{"formula": "InMn", "sg": "Pm-3m", "xc": "optB88-vdW+SOC", "remark": "not the ground state", "total magnetic moment per atom [Bohr magnetons per atom]": 1.7}
{"formula": "GaSiO3", "sg": "P-31m", "xc": "DFT-HSE06", "computed E_g [eV]": 5.4}
{"formula": "GaAgTi", "sg": "Amm2", "case": "same cell size and shape as ScAgGa", "xc": "DFT-r2SCAN", "electronic density of states near the Fermi level (within about 0.4 eV) [states/eV per atom]": 0.825, "polarization-averaged intraband plasma energy [eV]": 3.447, "mean ρ_0 × λ over crystal directions [10⁻¹⁶ Ω m²]": 14.20}
{"formula": "Cu4PtCoSc6", "sg": "C2/m", "xc": "SevenNet-l3i5 (machine-learned potential)", "ΔE_f [eV/atom]": -0.5}
{"formula": "NiRuMoW", "sg": "P-1", "xc": "DFT-r2SCAN", "a-axis length [Å]": 3.801, "lattice constant b [Å]": 3.803, "c [Å]": 3.818, "ρ_calc [g/cm3]": 13.22, "average nearest-neighbor distance [Å]": 2.688, "average distance from Mo to its 12 nearest neighbors [Å]": 2.692}
{"formula": "LuNaRb2F6", "sg": "I4/m", "xc": "DFT-PBEsol", "static dielectric constant ε_0": 10}
{"formula": "GaAgPdHf", "sg": "F-43m", "xc": "MS-PBEl", "average volume per atom [Å³ per atom]": 17}
{"formula": "Cd4SSeTe2", "sg": "R3m", "xc": "DFT-r2SCAN", "computed lowest direct band-gap energy E_dir [eV]": 0.511}
{"formula": "PbSi2CGe2", "sg": "P3m1", "xc": "PBEsol+D3(BJ)", "ΔE_f [eV/atom]": 0.4}
{"formula": "ZnCdMgTeO6", "sg": "R3", "xc": "DFT-PBEsol", "computed lowest direct band-gap energy E_dir [eV]": 1.640}
{"formula": "zinc-blende CdTe", "sg": "F-43m", "case": "at 1 GPa", "xc": "DFT-PBEsol", "incompressibility [GPa]": 46, "observed": "CdTe (zincblende, F-43m) at ambient pressure: bulk modulus = 44.5 GPa"}
{"formula": "PtSr2H4", "sg": "I4/mmm", "xc": "DFT-PBEsol", "remark": "without LO-TO splitting", "highest optical phonon frequency at Γ [cm⁻¹]": 1994}
{"formula": "V2O", "sg": "P-3m1", "xc": "SevenNet-l3i5 (machine-learned potential)", "remark": "doubtful: it relaxed to a cell whose proportions differ from the given one's by over 8%", "average volume per atom [Å³ per atom]": 13}
{"formula": "MnW3Hf2", "sg": "R-3m", "case": "same cell size and shape as Hf2Cr3Mn", "xc": "optPBE-vdW", "electronic density of states near the Fermi level (within about 0.2 eV) [states/eV per atom]": 0.627}
{"formula": "In4ZnSb4S", "sg": "R3m", "xc": "PET-OMat-S (machine-learned potential)", "remark": "without LO-TO splitting", "highest optical phonon frequency at Γ [cm⁻¹]": 274}
{"formula": "PtLu", "sg": "Cmcm", "xc": "DFT-PBEsol", "average volume per atom [Å³ per atom]": 20}
{"formula": "MnP2", "sg": "P6/mmm", "xc": "DFT (LDA)", "remark": "not the ground state; doubtful: it relaxed to a cell whose proportions differ from the given one's by over 8%", "computed E_g [eV]": 0.0}
{"formula": "Zr2B", "sg": "R-3m", "xc": "DFT (LDA)", "average volume per atom [Å³ per atom]": 16}
{"formula": "Ag2Pt3Mg", "sg": "P-3m1", "xc": "MS0", "electronic density of states near the Fermi level (within about 0.2 eV) [states/eV per atom]": 0.345}
{"formula": "Al2MgBaSi", "sg": "Imm2", "xc": "DFT-PBEsol", "lowest optical phonon frequency at Γ (imaginary shown as negative) [cm⁻¹]": 113.0, "dimensionless electron–phonon coupling λ_el-ph": 0.272, "electronic mean free path at T = 300 K [nm]": 9.379}
{"formula": "Na3HCl2", "sg": "P-3m1", "xc": "GAM", "remark": "without LO-TO splitting", "highest optical phonon frequency at Γ [cm⁻¹]": 675}
{"formula": "Al3IrMg2", "sg": "P63/mmc", "xc": "HISS+SOC", "electronic density of states near the Fermi level (within about 0.4 eV) [states/eV per atom]": 0.298}
{"formula": "Cs5H3F2", "sg": "C2/m", "xc": "PBE0-1/3", "computed E_g [eV]": 5.2}
{"formula": "CdSc3N", "sg": "Pm-3m", "xc": "optB88-vdW", "average volume per atom [Å³ per atom]": 18}
{"formula": "Pt2Ti2GeSi", "sg": "R3m", "xc": "DFT-r2SCAN", "remark": "without LO-TO splitting", "highest optical phonon frequency at Γ [cm⁻¹]": 328}
{"formula": "CaZnGa", "sg": "P63/mmc", "xc": "DFT-HSE06", "remark": "without LO-TO splitting", "highest optical phonon frequency at Γ [cm⁻¹]": 198}
{"formula": "SnZrHfTe6", "sg": "P3m1", "xc": "rVV10", "electronic density of states near the Fermi level (within about 0.2 eV) [states/eV per atom]": 0.349, "isotropic shear modulus μ (Hill approximation) [GPa]": 13.13, "Young's modulus (Voigt–Reuss–Hill average) [GPa]": 34.20, "elastic stiffness constant C11 [GPa]": 65.85, "elastic stiffness constant C12 [GPa]": 21.86, "elastic stiffness constant C13 [GPa]": 15.33}
{"formula": "Hg2MgTe3", "sg": "Imm2", "case": "at 6 GPa", "xc": "DFT-PBEsol", "average volume per atom [Å³ per atom]": 30}
{"formula": "GaV4GeC2", "sg": "P-6m2", "xc": "DFT (LDA)", "remark": "doubtful: it includes the strain energy of another functional's geometry", "ΔE_f [eV/atom]": -0.6}
{"formula": "ordered SrGa1.5Al0.5", "sg": "P-6m2", "xc": "r2SCAN-L", "ΔE_f [eV/atom]": -0.5}
{"formula": "WPt2", "sg": "Immm", "case": "at 12 GPa", "xc": "HISS", "electronic density of states near the Fermi level (within about 0.2 eV) [states/eV per atom]": 0.388, "average Fermi velocity [10⁵ m/s]": 7.510}
{"formula": "CoPSe", "sg": "Pmn21", "xc": "vdW-DF2", "average volume per atom [Å³ per atom]": 17}